[DFT (LDA)] Sn3PtS6Se2 (P3m1, #156), neutral S-on-Se antisite defect (S_Se) (next to 3 Pt), 36-atom supercell, elemental reference states (remark: doubtful: it includes the strain energy of another functional's geometry): defect formation energy = -0.37 eV
[DFT (r2SCAN)] ScCu2Al (Fm-3m), neutral Cu-on-Al antisite, 32-atom cell, from the pure elements: defect formation energy = 1.41 eV
[GAM] Zr2PdZn2 (P4/mbm), neutral Zr-on-Zn antisite, 30-atom cell, from the pure elements (remark: doubtful: it includes the strain energy of another functional's geometry): defect formation energy = 1.75 eV
[DFT (PBEsol)] CrRu5 (Cm, #8), neutral Cr-on-Ru antisite defect (Cr_Ru) (site 1 of 5), Cr-rich limit, 36-atom supercell: defect formation energy = 0.20 eV
[DFT (r2SCAN)] pyrite-type palladium pernitride (Pa-3, #205), neutral H in an interstitial position (H_i), Pd-rich limit, 48-atom supercell: defect formation energy = 1.03 eV
[hybrid DFT (HSE06)] In2GaP3 (Cm), neutral In vacancy (site 3 of 4), 36-atom cell, from the pure elements (remark: doubtful: it includes the strain energy of another functional's geometry): defect formation energy = 5.10 eV
[DFT (LDA)] Sc3Ni8In (P3m1, #156), neutral Ni vacancy (V_Ni) (site 1 of 4), 36-atom supercell, elemental reference states (remark: doubtful: it includes the strain energy of another functional's geometry): defect formation energy = 2.14 eV
[DFT (PBEsol)] ordered Ga0.75Al0.25P0.375As0.625 (Pm, #6), neutral P-on-As antisite defect (P_As) (site 2 of 5), 32-atom supercell, elemental reference states: defect formation energy = -0.21 eV
[SevenNet-0 (machine-learned potential)] TiHg2Cd (P4/mmm), neutral Ti-on-Hg antisite, 32-atom cell, from the pure elements: defect formation energy = -0.12 eV
[AM05] Mg5Pt4Zn4 (P-1, #2), neutral Pt vacancy (V_Pt), 26-atom supercell, elemental reference states (remark: doubtful: it includes the strain energy of another functional's geometry): defect formation energy = 1.86 eV
[DFT (LDA)] thallium periodate (I41/a, #88), neutral O vacancy (V_O), 24-atom supercell, elemental reference states (remark: doubtful: it includes the strain energy of another functional's geometry): defect formation energy = 0.05 eV
[vdW-DF2] La4IrPdTe2 (P2/m, #10), neutral La vacancy (V_La) (next to 1 Ir, 2 Pd and 3 Te), 32-atom supercell, elemental reference states (remark: doubtful: it includes the strain energy of another functional's geometry): defect formation energy = 2.11 eV
[PET-MAD-S 1.6 (machine-learned potential)] HfRuGa5 (P4/mmm, #123), neutral Ru-on-Ga antisite defect (Ru_Ga) (11-fold site), 28-atom supercell, elemental reference states: defect formation energy = 0.65 eV
[DFT (PBEsol)] Hf3CrAl2C2 (P3m1), neutral O interstitial, 32-atom cell, from the pure elements: defect formation energy = -4.20 eV
[DFT (r2SCAN)] CdZn5SSe5 (Cm), neutral Zn interstitial, 36-atom cell, from the pure elements: defect formation energy = 2.60 eV
[PET-OMAD-S (machine-learned potential)] PtPd3Te8 (C2/m, #12), neutral native Pd interstitial (Pd_i), 36-atom supercell, elemental reference states: defect formation energy = 0.12 eV
[DFT (PBEsol)] Ag5Al (Pmmn, #59), neutral Ag vacancy (V_Ag) (site 1 of 3), Al-rich limit, 24-atom supercell: defect formation energy = 0.89 eV
[PET-OMat-S (machine-learned potential)] Ga3Al3N5P (Pm, #6), neutral N vacancy (V_N) (site 5 of 5), 24-atom supercell, elemental reference states: defect formation energy = 3.55 eV
[DFT (LDA)] CuCoNiS4 (Imma), neutral Cu-on-Ni antisite, 28-atom cell, from the pure elements (remark: doubtful: it includes the strain energy of another functional's geometry): defect formation energy = 1.12 eV
[DFT (r2SCAN)] V4Fe3Co (P4/mmm, #123), neutral vanadium-on-Co antisite defect, 32-atom supercell, elemental reference states (remark: doubtful): defect formation energy = -0.06 eV
[DFT (r2SCAN)] MgIn2Bi (P4/mmm, #123), neutral Bi vacancy (V_Bi), 32-atom supercell, elemental reference states: defect formation energy = 0.90 eV
[hybrid DFT (HSE06)] Y5HfN6 (C2/m, #12), neutral Y vacancy (V_Y) (site 1 of 3), 36-atom supercell, elemental reference states (remark: doubtful: it includes the strain energy of another functional's geometry): defect formation energy = 4.59 eV
[DFT (r2SCAN)] Ta2TiC3 (Pmmm, #47), neutral Ti-on-Ta antisite defect (Ti_Ta) (site 2 of 3), 48-atom supercell, elemental reference states: defect formation energy = -0.61 eV
[hybrid DFT (HSE06)] Ba8Pt2Pd3 (C2/m, #12), neutral Pd-on-Pt antisite defect (Pd_Pt), 26-atom supercell, elemental reference states (remark: doubtful: it includes the strain energy of another functional's geometry): defect formation energy = 0.51 eV
[DFT (PBEsol)] Ti3InO (Cmcm), neutral Ti-on-In antisite, 30-atom cell, from the pure elements: defect formation energy = 0.69 eV
[MACE-MPA-0 (machine-learned potential)] Ti4TaC4 (I4/m), neutral C interstitial, 36-atom cell, from the pure elements: defect formation energy = -1.86 eV
[DFT (PBEsol)] TaMoSe4, neutral Se vacancy (V_Se) (next to 1 Mo and 2 Ta) in a sheet, 36-atom supercell, elemental reference states: defect formation energy = 2.56 eV
[AM05] In2GaAl3Sb6 (P-4m2, #115), neutral Sb vacancy (V_Sb) (site 3 of 3), 24-atom supercell, elemental reference states (remark: doubtful: it includes the strain energy of another functional's geometry): defect formation energy = 2.79 eV
[DFT (PBEsol)] NbW2Mo2S10, neutral S vacancy (V_S) (next to 2 Mo and 1 Nb) in a sheet, 30-atom supercell, elemental reference states: defect formation energy = 2.92 eV
[SOGGA] MgZrRhCu (F-43m), neutral Mg vacancy, 32-atom cell, from the pure elements (remark: doubtful: it includes the strain energy of another functional's geometry): defect formation energy = 2.78 eV
[rMS-RPBEl] Ag6ZnSn2 (Immm, #71), neutral Zn-on-Ag antisite defect (Zn_Ag) (11-fold site), 27-atom supercell, elemental reference states (remark: doubtful: it includes the strain energy of another functional's geometry): defect formation energy = 0.03 eV
[hybrid DFT (HSE06)] Ba2Ti2O5 (P4/mmm), neutral Ba-on-Ti antisite, 36-atom cell, from the pure elements (remark: doubtful: it includes the strain energy of another functional's geometry): defect formation energy = 2.08 eV